Simulation summary

## U<sub>3</sub>Sb<sub>4</sub> in I-43d
r²SCAN+rVV10 results
volumetric mass density: 10.22 g/cm^3
energy above the convex hull of competing phases: 29 meV per atom
E<sub>coh</sub> per atom: 4.76 eV atom⁻¹
electronic DOS g(E<sub>F</sub>): 0.65 per eV per atom

## AgMnO4 in P21/c
r2SCAN results
volumetric mass density: 4.66 g/cm^3
energy above the convex hull of competing phases: 75 meV per atom
E<sub>coh</sub> per atom: 3.90 eV atom⁻¹
lab value: density 4.49 g/cm³ (monoclinic)

## HfMo<sub>2</sub>O<sub>8</sub> (hafnium molybdate) in P-31m, nonmagnetic calculation
r²SCAN+rVV10 results
volumetric mass density: 4.97 g/cm^3
E<sub>coh</sub> per atom: 6.33 eV atom⁻¹

## Ni2PtB in Pnma
r2SCAN results
volumetric mass density: 12.90 g/cm^3
energy above the convex hull of competing phases: -11 meV per atom
E<sub>coh</sub> per atom: 5.56 eV atom⁻¹
electronic DOS g(E<sub>F</sub>): 0.54 per eV per atom

## Al<sub>3</sub>VSc<sub>2</sub> in R-3m
PBEsol results
volumetric mass density: 3.50 g/cm^3
energy above the convex hull of competing phases: 31 meV per atom
electronic DOS g(E<sub>F</sub>): 0.84 per eV per atom

## VBaKO<sub>4</sub> in Pnma
r²SCAN+rVV10 results
volumetric mass density: 4.16 g/cm^3
energy above the convex hull of competing phases: -23 meV per atom
E<sub>coh</sub> per atom: 5.70 eV atom⁻¹

## Sn4GeTe4Se in R3m
r2SCAN results
volumetric mass density: 6.11 g/cm^3
energy above the convex hull of competing phases: 28 meV per atom
E<sub>coh</sub> per atom: 3.07 eV atom⁻¹

## CdAsO2Cl in P21/m
r²SCAN+rVV10 results
volumetric mass density: 5.10 g/cm^3
energy above the convex hull of competing phases: 11 meV per atom
E<sub>coh</sub> per atom: 3.64 eV atom⁻¹

## Ba<sub>5</sub>Sb<sub>3</sub> in P6<sub>3</sub>/mcm
r2SCAN results
volumetric mass density: 5.03 g/cm^3
energy above the convex hull of competing phases: -33 meV per atom
E<sub>coh</sub> per atom: 3.48 eV atom⁻¹
lab value: density 5.25 g/cm³ (Mn5Si3 type, X-ray diffraction)

## TaGe in Immm
r2SCAN results
volumetric mass density: 12.13 g/cm^3
energy above the convex hull of competing phases: 89 meV per atom
E<sub>coh</sub> per atom: 6.16 eV atom⁻¹
electronic DOS g(E<sub>F</sub>): 0.21 per eV per atom

## GaZn<sub>2</sub>LiSe<sub>4</sub> in I-42m
r²SCAN+rVV10 results
volumetric mass density: 4.81 g/cm^3
energy above the convex hull of competing phases: 3 meV per atom
E<sub>coh</sub> per atom: 3.29 eV atom⁻¹

## Al<sub>3</sub>AuHf<sub>2</sub> in R-3m
r2SCAN results
volumetric mass density: 10.23 g/cm^3
energy above the convex hull of competing phases: -22 meV per atom
E<sub>coh</sub> per atom: 5.10 eV atom⁻¹
electronic DOS g(E<sub>F</sub>): 0.44 per eV per atom